Q: What does r2SCAN+rVV10 give for the reaction tBuCOOH → O2CtBu* + H* (by O-H scission; tBuCOOH = pivalic acid) on amorphous Al2O3 surface with an OH density of 7.2 nm⁻² (1.11 nm² supercell) (remark: one patch of a glass that a learned potential made; the slab has a lower form)?
A: The H–O separation at the saddle point for the bond that forms is 1.13 Å, the O–Al separation at the saddle point for the bond that forms is 1.86 Å, the d_TS(O–H) of the bond cleaved in the reaction is 1.34 Å and the lower limit of the transition-state imaginary frequency is 147 cm-1.

Q: What does r2SCAN+rVV10 give for the reaction C4H10O3P* + H2 → BuPO3H2 + H* at a full inhibitor layer of butylphosphonic acid (bound by BuPO3H2 + OH* → PC4H10O3* + H2O; 5.6 per nm²) on Cu2O(100) with 5.6 bridging OH per nm² (a model of copper's native oxide) (1.43 nm² cell)?
A: The H–O separation at the saddle point for the bond that forms is 1.27 Å, the H–Cu separation at the saddle point for the bond that forms is 1.56 Å, the transition-state distance of the cleaved H-H bond is 1.00 Å, the smallest of the 3 scissile oxygen–copper bond distances at the transition state is 2.16 Å, the longest oxygen–copper distance in the transition state among the 3 such bonds broken in the reaction is 2.95 Å and the lower limit of the transition-state imaginary frequency is 753 cm-1.